GGA-PBEsol run on V₂WSi₆ (space group C222, no. 21) finished: bulk modulus = 203 GPa
r2SCAN+rVV10 run on Ge₂Bi₂S₅ (space group P3m1, no. 156), P3m1 ordering, 43% unlike pairs finished: mass density = 5.693 g/cm^3, average nearest-neighbor distance = 2.665 angstrom